| formula | space group | system | functional | remark | calculated energy band gap [eV] |
|---|---|---|---|---|---|
| MoRhAg | Imm2 | - | hybrid DFT (HSE06) | - | 0.00 |
| rhombohedral InAl$_4$P$_5$ | #160 | +1% biaxial (0001) strain at constant perpendicular cell length | M05-2X | - | 3.91 |
| tetragonal Rb$_2$CdF$_4$ | #139 | - | HSE12 | - | 6.46 |
| monoclinic La$_5$LuBi$_2$O$_6$ | #8 | - | hybrid DFT (HSE06) | - | 0.87 |
| monoclinic Sc$_2$AsSe | #12 | - | mBEEF | - | 0.00 |
| hexagonal HfAgGa | #187 | at the lattice parameters of HfAgSi | hybrid DFT (HSE06) | - | 0.00 |
| rhombohedral Si$_2$GeSn | #160 | P = 8 GPa | hybrid DFT (HSE06) | doubtful | 0.26 |
| rhombohedral Pb$_5$SSe$_2$Te$_2$ | #160 | - | WC | - | 0.45 |
| tetragonal ScRuCo$_2$C | #123 | (001) plane strained biaxially by +1% | hybrid DFT (HSE06) | - | 0.00 |
| trigonal Sn$_3$SeS$_5$ | #156 | (0001) plane strained biaxially by -0.75% | HSE06+D3(BJ) | - | 1.55 |
| tetragonal Sr$_4$CaS$_5$ | #139 | - | DFT (r2SCAN) | - | 2.89 |
| monoclinic CsKGe$_2$F$_6$ | #6 | - | hybrid DFT (HSE06) | - | 5.00 |
| trigonal Li$_2$Ta$_2$SeS$_3$ | #156 | +1.5% [1$\bar{1}$00] uniaxial strain, lateral dimensions fixed | AM05 | - | 0.68 |
| YTa2Rh3 | P4/mmm | - | hybrid DFT (HSE06) | - | 0.00 |
| monoclinic AgZnAlTe$_3$ | #8 | - | PBEsol+SOC | - | 0.49 |
| tetragonal Mg$_4$RhNi | #97 | - | HISS | - | 0.00 |